Nb3CoSb [P2_1/m] by mBEEF -> DOS near EF (about ±0.4 eV) 0.741 states/eV per atom